Simulation summary

HZO [P2₁], Na incorporated on the Hf sublattice (Na_Hf), alloy with ordered site occupancies by HSE06 hybrid DFT (remark: this charge state isn't settled) → shortest Na–O bond length, q = +2 2.14 Å, displacement of Na from the lattice site in charge state +2 0.35 Å, shortest Na–O bond length, q = 0 2.07 Å, displacement of Na from the lattice site in charge state 0 0.31 Å, shortest Na–O bond length, q = -1 2.07 Å, displacement of Na from the lattice site in charge state -1 0.24 Å